First-principles data

We ran a learned potential, harmonic, on a structure that the potential relaxed and DFT didn't on BiGa<sub>7</sub>Nb<sub>8</sub>O<sub>32</sub> (Cm, #8) and found that its lowest Γ-point optical phonon frequency from a machine-learned potential (negative if imaginary) is -92 1/cm, its maximum phonon frequency at Γ from a machine-learned interatomic potential (no NAC) is 970 1/cm, its MLIP-predicted frequency of the softest cell-doubling mode (negative for an unstable mode) is -92 1/cm, its imaginary soft-mode frequency from an ML potential (most negative value, 0 if none) is -92 1/cm and its upper limit of the phonon spectrum predicted by an ML potential is 1062 1/cm.

When ZnRhB<sub>4</sub>C<sub>16</sub>N<sub>16</sub> (C2/m, #12) is calculated with a learned potential, harmonic, on a structure that the potential relaxed and DFT didn't, the lowest Γ-point optical phonon frequency from a machine-learned potential (negative if imaginary) is 39 1/cm, the maximum phonon frequency at Γ from a machine-learned interatomic potential (no NAC) is 2339 1/cm, the MLIP-predicted frequency of the softest cell-doubling mode (negative for an unstable mode) is 22 1/cm, the imaginary soft-mode frequency from an ML potential (most negative value, 0 if none) is 0 1/cm, the upper limit of the phonon spectrum predicted by an ML potential is 2339 1/cm and the average phonon frequency from a machine-learning interatomic potential is 651 1/cm.

We ran a learned potential, harmonic, on a structure that the potential relaxed and DFT didn't on Y<sub>7</sub>CdIn<sub>8</sub>Te<sub>16</sub> (R-3m, #166) (element: Cd) and found that its lowest Γ-point optical phonon frequency from a machine-learned potential (negative if imaginary) is 30 1/cm, its maximum phonon frequency at Γ from a machine-learned interatomic potential (no NAC) is 187 1/cm, its MLIP-predicted frequency of the softest cell-doubling mode (negative for an unstable mode) is 23 1/cm, its imaginary soft-mode frequency from an ML potential (most negative value, 0 if none) is 0 1/cm, its upper limit of the phonon spectrum predicted by an ML potential is 189 1/cm and its average phonon frequency from a machine-learning interatomic potential is 91 1/cm.

When HfSnO<sub>3</sub> (Pbam, #55) is calculated with a learned potential, harmonic, on a structure that the potential relaxed and DFT didn't, the lowest Γ-point optical phonon frequency from a machine-learned potential (negative if imaginary) is 45 1/cm, the maximum phonon frequency at Γ from a machine-learned interatomic potential (no NAC) is 806 1/cm, the MLIP-predicted frequency of the softest cell-doubling mode (negative for an unstable mode) is 34 1/cm, the imaginary soft-mode frequency from an ML potential (most negative value, 0 if none) is 0 1/cm, the upper limit of the phonon spectrum predicted by an ML potential is 812 1/cm and the average phonon frequency from a machine-learning interatomic potential is 292 1/cm.

When Bi<sub>3</sub>InO<sub>6</sub> (R-3, #148) is calculated with a learned potential, harmonic, on a structure that the potential relaxed and DFT didn't, the lowest Γ-point optical phonon frequency from a machine-learned potential (negative if imaginary) is 48 1/cm, the maximum phonon frequency at Γ from a machine-learned interatomic potential (no NAC) is 638 1/cm, the MLIP-predicted frequency of the softest cell-doubling mode (negative for an unstable mode) is -10 1/cm and the upper limit of the phonon spectrum predicted by an ML potential is 660 1/cm.

We ran a learned potential, harmonic, on a structure that the potential relaxed and DFT didn't on Li<sub>8</sub>BiMg<sub>48</sub>Sc<sub>7</sub>O<sub>64</sub> (I4/mmm, #139) and found that its lowest Γ-point optical phonon frequency from a machine-learned potential (negative if imaginary) is 107 1/cm, its maximum phonon frequency at Γ from a machine-learned interatomic potential (no NAC) is 768 1/cm, its imaginary soft-mode frequency from an ML potential (most negative value, 0 if none) is 0 1/cm, its upper limit of the phonon spectrum predicted by an ML potential is 787 1/cm, its average phonon frequency from a machine-learning interatomic potential is 394 1/cm and its edge ratio ν<sub>high</sub>/ν<sub>low</sub> of the lowest-lying vibrational band gap predicted by an ML potential (1 for a gapless spectrum) is 1.01.

We ran a learned potential, harmonic, on a structure that the potential relaxed and DFT didn't on Bi3Ge6MoO18 (P3) and found that its lowest Γ-point optical phonon frequency from a machine-learned potential (negative if imaginary) is 61 1/cm, its maximum phonon frequency at Γ from a machine-learned interatomic potential (no NAC) is 928 1/cm, its MLIP-predicted frequency of the softest cell-doubling mode (negative for an unstable mode) is 27 1/cm, its imaginary soft-mode frequency from an ML potential (most negative value, 0 if none) is 0 1/cm, its upper limit of the phonon spectrum predicted by an ML potential is 948 1/cm and its average phonon frequency from a machine-learning interatomic potential is 381 1/cm.

We ran a learned potential, harmonic, on a structure that the potential relaxed and DFT didn't on ZnHfO<sub>3</sub> (R-3c, #167) and found that its lowest Γ-point optical phonon frequency from a machine-learned potential (negative if imaginary) is -61 1/cm, its maximum phonon frequency at Γ from a machine-learned interatomic potential (no NAC) is 767 1/cm, its MLIP-predicted frequency of the softest cell-doubling mode (negative for an unstable mode) is -44 1/cm, its imaginary soft-mode frequency from an ML potential (most negative value, 0 if none) is -61 1/cm and its upper limit of the phonon spectrum predicted by an ML potential is 798 1/cm.

When Si<sub>2</sub>BP (I-42d, #122) is calculated with a learned potential, harmonic, on a structure that the potential relaxed and DFT didn't, the lowest Γ-point optical phonon frequency from a machine-learned potential (negative if imaginary) is 211 1/cm, the maximum phonon frequency at Γ from a machine-learned interatomic potential (no NAC) is 784 1/cm, the MLIP-predicted frequency of the softest cell-doubling mode (negative for an unstable mode) is 160 1/cm, the imaginary soft-mode frequency from an ML potential (most negative value, 0 if none) is 0 1/cm, the upper limit of the phonon spectrum predicted by an ML potential is 809 1/cm and the average phonon frequency from a machine-learning interatomic potential is 435 1/cm.

We ran a learned potential, harmonic, on a structure that the potential relaxed and DFT didn't on Ba<sub>15</sub>CaHf<sub>16</sub>O<sub>48</sub> (Cm, #8) (element: Ca) and found that its lowest Γ-point optical phonon frequency from a machine-learned potential (negative if imaginary) is 42 1/cm, its maximum phonon frequency at Γ from a machine-learned interatomic potential (no NAC) is 835 1/cm, its imaginary soft-mode frequency from an ML potential (most negative value, 0 if none) is 0 1/cm, its upper limit of the phonon spectrum predicted by an ML potential is 835 1/cm, its average phonon frequency from a machine-learning interatomic potential is 287 1/cm and its edge ratio ν<sub>high</sub>/ν<sub>low</sub> of the lowest-lying vibrational band gap predicted by an ML potential (1 for a gapless spectrum) is 1.2.

When rock-salt ZrN (Fm-3m) is calculated with a learned potential, harmonic, on a structure that the potential relaxed and DFT didn't, the lowest Γ-point optical phonon frequency from a machine-learned potential (negative if imaginary) is 530 1/cm, the maximum phonon frequency at Γ from a machine-learned interatomic potential (no NAC) is 530 1/cm, the MLIP-predicted frequency of the softest cell-doubling mode (negative for an unstable mode) is 173 1/cm, the imaginary soft-mode frequency from an ML potential (most negative value, 0 if none) is 0 1/cm, the upper limit of the phonon spectrum predicted by an ML potential is 536 1/cm and the average phonon frequency from a machine-learning interatomic potential is 346 1/cm.

We ran a learned potential, harmonic, on a structure that the potential relaxed and DFT didn't on Hg7Zn24SnSe32 (Cm) and found that its lowest Γ-point optical phonon frequency from a machine-learned potential (negative if imaginary) is 8 1/cm, its maximum phonon frequency at Γ from a machine-learned interatomic potential (no NAC) is 241 1/cm, its MLIP-predicted frequency of the softest cell-doubling mode (negative for an unstable mode) is -8 1/cm, its imaginary soft-mode frequency from an ML potential (most negative value, 0 if none) is -8 1/cm and its upper limit of the phonon spectrum predicted by an ML potential is 251 1/cm.

When Mg<sub>7</sub>CdTa<sub>16</sub>O<sub>48</sub> (Fmmm, #69) is calculated with a learned potential, harmonic, on a structure that the potential relaxed and DFT didn't, the lowest Γ-point optical phonon frequency from a machine-learned potential (negative if imaginary) is -32 1/cm, the maximum phonon frequency at Γ from a machine-learned interatomic potential (no NAC) is 907 1/cm, the MLIP-predicted frequency of the softest cell-doubling mode (negative for an unstable mode) is -30 1/cm, the imaginary soft-mode frequency from an ML potential (most negative value, 0 if none) is -32 1/cm and the upper limit of the phonon spectrum predicted by an ML potential is 914 1/cm.